Simulation summary

Formula & Symmetry & Theory & Remark & Energy of formation [eV per atom] \\
\hline
monoclinic ordered CsSi$_{0.5}$Ge$_{0.5}$H$_3$ & Pm & DFT-PBEsol & - & -0.18 \\
trigonal Hf$_2$TiSSe$_5$ & P3m1 & r2SCAN+D3(BJ) & - & -1.51 \\
monoclinic ordered MoS$_{0.5}$Se$_{0.5}$Te & Pm & MS-B86bl & doubtful: it includes the strain energy of another functional's geometry & -0.39 \\
orthorhombic Zr$_3$Pd$_4$Bi$_3$As & I222 & PET-OMAD-S (machine-learned potential) & - & -0.55 \\
tetragonal Co$_4$Nb$_3$V & I4/mmm & DFT-HSE06 & - & 0.31 \\
orthorhombic MnIr$_2$ & Cmmm & DFT-r2SCAN & - & -0.25 \\
tetragonal Rb$_2$ZnGeSe$_4$ & I$\bar{4}$2m & DFT-PBEsol & - & -0.79 \\
tetragonal Cu$_2$GaPSe$_4$ & I$\bar{4}$2m & DFT-PBEsol & - & -0.13 \\